amorphous InGaZnO4 of low density (4.75 g/cm³), O atom (bonded to 2 Ga and 1 Zn; 3.98 Å from the defect) at an O vacancy holding one H (charge -1; as H on metal; the missing O was bonded to 2 In and 1 Ga; nearest metals Ga at 1.8 Å, In at 2.2 Å, Zn at 2.7 Å, Ga at 3.0 Å and In at 3.2 Å) / LAK on r²SCAN geometries (remark: such values missed their lab check; a learned potential made the glass; it may ionize in a larger cell; metals trap two of the electrons, and in HSE06 such forms are almost never as stable as charge +1) / quadrupole coupling C_Q of ¹⁷O 4.43 MHz